Simulation summary

HgSiCl6 in R-3
functional: HSE06
density ρ: 3.975 g cm⁻³
mean nearest-neighbor separation: 2.277 angstrom
unit-cell edge length a: 6.182 angstrom
cell parameter along the c axis: 16.71 angstrom
average distance from the Hg site to its 6 nearest neighbors: 2.719 angstrom

IrCo2PdGa4 in C2/m, ordered C2/m structure
functional: SevenNet-0 (machine-learned potential)
remark: doubtful: the cells may differ in a second way, such as a distortion that only some of them made, so their differences needn't come from the stated change
ΔE relative to the R-3m configuration: -0.703 meV atom⁻¹

Ti3FePdNi3 in P4mm
functional: r²SCAN
near-Fermi-level density of states (DOS, window half-width ≈ 0.2 eV): 0.954 states/eV per atom
spin polarisation of the electronic states near the Fermi level: 5.41 %
largest atomic spin magnetic moment: 3.237 μ_B

Sr2PtHg in R3m
functional: PBEsol
E_f: -0.52 eV per atom

Si4CSn3 in Cm, pressure: 1.5 GPa
functional: r²SCAN
V/N: 21.4 Å^3/atom

In5BP3Sb3 in P3m1
functional: PBEsol
Hill shear modulus: 27.33 GPa
isotropic Young's modulus in the Voigt–Reuss–Hill (VRH) scheme: 70.69 GPa
c11: 94.81 GPa
c12: 35.88 GPa
c13: 33.16 GPa
c33: 121.7 GPa

Y3Se2S2 in C2/m
functional: PBEsol
E_f: -1.98 eV per atom

AgCu2AsSO3 in Cm
functional: HSE06
calculated band gap Eg: 1.16 eV

Pb6SSeTe4 in Cm, -3% biaxial strain in the (100) plane
functional: MACE-MPA-0 (machine-learned potential)
energy difference ΔE with respect to the unstrained lattice: 19.44 meV atom⁻¹
mean in-plane stress σ∥ (positive = tensile): -3.463 GPa

LiAuBr2 in R-3m
functional: r²SCAN
directionally averaged hole effective mass (harmonic mean): 1.314 m_0

SrReF6 in R-3m
functional: TM
E_f: -2.80 eV per atom

MgYPd in Pnma
functional: PET-OMat-S (machine-learned potential)
lowest ω_opt(Γ) (< 0 if imaginary): 62.80 1/cm

CdSiAs2 in Cm
functional: sX-LDA
calculated band gap Eg: 0.00 eV
measured: CdSiAs2 (chalcopyrite, I-42d): band gap 1.55 eV (at Γ)

In3Ga3P5As in P3m1
functional: r²SCAN
E_f: -0.41 eV per atom

C12H12Br12 in P-1
functional: optPBE-vdW
remark: doubtful: it includes the strain energy of another functional's geometry
E_f: -0.10 eV per atom

spinel Ni3Se4, biaxially strained by +1% in the (001) plane
functional: OFR2
near-Fermi-level density of states (DOS, window half-width ≈ 0.4 eV): 0.646 states/eV per atom